Task: estimate the RPBE//r2SCAN+rVV10 result for the reaction O-Mg(C5H5)* + O3 → O-Mg(C5H5O3)* (oxidant's insertion; following O-H* + MgCp2 → O-Mg(C5H5)* + CpH; the grafted Mg is bonded to one O and one OH of the surface) on α-cristobalite SiO2(101) with 4.9 single silanols per nm² (1.63 nm² cell) (remark: not checked against measurements; a barrierless path may exist; a higher saddle may lie on the way; a spin crossing wasn't calculated; one determinant describes ozone poorly; other bonds change too; the saddle covers only part of the step; the saddle may be that of another motion).
Answer: activation barrier (from the start of the path) -0.03 eV and transition-state energy (relative to the separated reactants) -1.30 eV

Task: estimate the RPBE//r2SCAN+rVV10 result for the etch step (*N)2(*NH)Si(OH) + H2O(g) + H2O(g) → (*N)2Si(OH)2···*NH2 + H2O(g) (H2O adding across the Si-N back bond (to *NH), with a second H2O as the proton's relay) on (0001) face of beta-Si3N4 carrying 6.0 OH and 6.0 NH groups per square nanometer (1.50 nm² surface cell) (remark: r2SCAN+rVV10 missed its lab check on barriers; a higher saddle may lie on the way; the surface is metastable, as it has a lower form).
Answer: activation barrier (from the adsorbed state) 3.16 eV, transition-state energy (relative to the separated reactants) 2.65 eV and reverse barrier (from the adsorbed products) 1.21 eV

Task: estimate the rev-vdW-DF2//r2SCAN+rVV10 result for the etch step (*Ge)SiI3 + H(g) → *Ge• + SiHI3(g) (H• breaking the last Si-Ge back bond, from the Si side) on Ge(111), with one H on each top Ge atom (1.25 nm² cell) (remark: r2SCAN+rVV10 missed its lab check on barriers; a lower path may exist; a state is metallic, and so sensitive to the k-mesh; any barrier to the etchant's arrival is left out; for an etchant aimed at that atom, though a free one may go elsewhere; semilocal DFT tends to lower or remove radicals' barriers).
Answer: activation barrier (from the start of the path) 0.14 eV